Computed values

| Crystal | Symmetry | System | Functional | Remark | Result |
|---|---|---|---|---|---|
| Mg₄AgZn | No. 97 | - | DFT (r2SCAN) | - | Mg-projected mean phonon frequency 185 cm-1; Ag-projected mean phonon frequency 102 cm-1; Zn-projected mean phonon frequency 129 cm-1 |
| As₂Se₃ (arsenic triselenide) | No. 164 | hole carriers | HSE06 with spin–orbit coupling | - | S (900 K, doping 1e+18 cm⁻³) 262 μV/K; S (900 K, doping 1e+19 cm⁻³) 522 μV/K; S (900 K, doping 1e+20 cm⁻³) 336 μV/K; S (900 K, doping 1e+21 cm⁻³) 153 μV/K |
| YMg₂Pd₅ | No. 139 | - | DFT (r2SCAN) | - | median phonon energy weighted by contribution to the resistivity at 77 K 12 meV |
| Zr₂Si (dizirconium silicide) | No. 140 | - | DFT (r2SCAN) | - | phonon cutoff frequency 340 cm-1; phonon band center 212 cm-1; Debye characteristic temperature from the first moment of the phonon spectrum 407 K; width of the largest phonon bandgap 43 cm-1; zero-point energy 39.4 meV per atom; mass-specific isochoric heat capacity at 298 K 0.323 J/g·K |
| BaMgPF | No. 129 | - | DFT (r2SCAN) | - | centre of the most intense infrared absorption band 285 cm-1; IR intensity of the most intense mode 787 km/mol; sum of infrared (IR) band intensities 1636 km/mol; ω_LO,max 379 cm-1 |
| chalcopyrite lithium indium telluride | - | - | r2SCAN+rVV10 | - | nearest-neighbour bond length d(Li–Te) 2.74 Å; nearest-neighbour bond length d(In–Te) 2.80 Å |
| α-BaZn₂As₂ | - | - | r2SCAN with spin–orbit coupling | The undoped crystal's own electrons and holes change the coefficient by 10 μV/K or more up to 10¹⁸ per cm³ at 600 K and up to 10¹⁹ at 900 K, and the second set's often at heavier doping and lower temperature too. Those values, of which some even have their sign reversed, hang on the gap, and on giving electrons and holes the same relaxation time. r2SCAN usually makes a gap too narrow. HSE06 gives these bands a gap of 0.72 eV | intrinsic conductivity normalised by the relaxation time τ at 300 K 0.00010 ×10¹⁸ per Ω m s; intrinsic conductivity normalised by the relaxation time τ at 600 K 0.031 ×10¹⁸ per Ω m s; intrinsic conductivity normalised by the relaxation time τ at 900 K 0.28 ×10¹⁸ per Ω m s |
| Cu₂Cr₃TiS₈ | No. 166 | - | DFT (r2SCAN) | - | F_vib(50 K) 43 meV per atom; F_vib(100 K) 41 meV per atom; F_vib(200 K) 29 meV per atom; F_vib(298 K) 7 meV per atom; F_vib(600 K) -102 meV per atom; F_vib(1000 K) -305 meV per atom |
| Pb2HgCrO6 | P-1 | - | r2SCAN and r2SCAN+rVV10 | - | ω_LO,max 943 cm-1 |
| ZrWMoO₈ (zirconium tungsten molybdate) | No. 156 | - | r2SCAN and r2SCAN+rVV10 | - | ω_LO,max 1039 cm-1 |
| La3YSc4O12 | Pm | - | DFT (r2SCAN) | - | 44 component of the elastic stiffness tensor in Voigt notation 99.6 GPa; 55 component of the elastic stiffness tensor in Voigt notation 83.3 GPa; 66 component of the elastic stiffness tensor in Voigt notation 86.9 GPa; 15 component of the elastic stiffness tensor in Voigt notation 6.8 GPa; 25 component of the elastic stiffness tensor in Voigt notation -0.9 GPa; 35 component of the elastic stiffness tensor in Voigt notation 1.3 GPa |
| Ba₂CuAu | No. 26 | - | PBEsol with spin–orbit coupling | - | ρ(300 K) 72.0 μΩ-cm |